Computed values

RPBE//rev-vdW-DF2 gives the decomposition of surface-bound RhCl(PF₃)₂ to surface-bound Rh(PF₃)₂ and Cl on Rh(211) with 5.6 coadsorbed Al atoms per nm² (slab cell with a surface area of 1.78 nm²) (remark: the clean surface's value is doubtful) a TS energy shift, covered minus clean surface, gas-referenced of 0.03 eV.

binary-encounter-Bethe (BEB) theory on G0W0 levels//ωB97X-D3(BJ) predicts that gaseous AgCl(CO) (name: carbonylchlorosilver) (remark: not checked against measurements) has a maximum total electron-impact ionization cross section of 12.0 Å² and an E(σ_max) for electron-impact ionization of 80 eV.

r²SCAN gives a substitutional Ti impurity at the Hf site (TiHf) in zircon-type HfSiO₄ (total magnetic moment 0 μB for q = 0 and 1 μB for q = -1) (remark: such values missed their lab check) a Franck–Condon shift d_FC in charge state 0, from the geometry of charge state -1 of 0.86 eV, a Huang-Rhys parameter for charge state 0, from the relaxed geometry of charge state -1 of 15, an effective phonon frequency ħΩ for charge state 0 in the 0/-1 configuration coordinate diagram of 47 meV, a Franck–Condon shift d_FC in charge state -1, from the geometry of charge state 0 of 0.88 eV, a Huang-Rhys parameter for charge state -1, from the relaxed geometry of charge state 0 of 15 and an effective phonon frequency ħΩ for charge state -1 in the 0/-1 configuration coordinate diagram of 47 meV.

harmonic transition-state theory on optB88-vdW//rev-vdW-DF2 gives CH₂N(a) → CH₂(a) + N(a) on Ti₅Si₃(0001)-Si/Ti (remark: the same calculation in rev-vdW-DF2 missed its lab check on barriers; the program warned about an electronic state; an adsorbed atom has sunk below the surface) a lg(k_rev/s⁻¹) at 300 °C, site-normalised, unit coverages of -21.1.

rev-vdW-DF2 predicts that Pd in place of one Si atom 0.4 Å below the Si-terminated NbSi2(10-12) surface has a vertical offset of Pd above the highest atoms of the clean substrate of -0.13 Å, a displacement Δr of Pd from its nominal lattice site of 0.33 Å, a r(Pd–nearest Si) of 2.60 Å, a r(Pd–nearest Nb) of 2.75 Å, a partial charge on Pd from Bader analysis of -0.57 e and a largest shift in a host atom's position of 0.47 Å.

PBEsol on r2SCAN geometries predicts that an P atom inserted into amorphous Hf₄₁Si₁₁N₄₈ (largest interstitial voids as initial sites, relaxed, arithmetic mean over sites) (remark: the same calculation in r2SCAN missed its lab check; a learned potential made the glass; the electronic state varies in some hops; single hops understate the barrier to diffusion) has a lowest single-hop migration barrier of 1.60 eV and an E_sol at the TS of the minimum-barrier hop (vs. bulk P) of 0.82 eV.

PBEsol on r2SCAN geometries gives the recoil ejection of N from the surface of bare TiN(100) + 8.4 O/nm² (N bonded to 3 Ti atoms of the slab and 2.26 Å lower than the highest atom, initial velocity along the outward normal, 0.71 nm² supercell, T = 0 K) (remark: not checked against measurements) a vertical dissociation energy for removing a neutral nitrogen atom at fixed geometry of 7.98 eV.

r2SCAN+rVV10 gives a single Zn adatom on the Al(111) surface a closest Al separation at the energetically most favourable adsorption site of 2.61 Å, a z_ad − z_top(clean) at the lowest-energy site of 1.99 Å, an absolute Hirshfeld spin moment of the adatom at its most stable site of 0.00 μ_B and a ΔE(hcp − fcc) of -0.038 eV.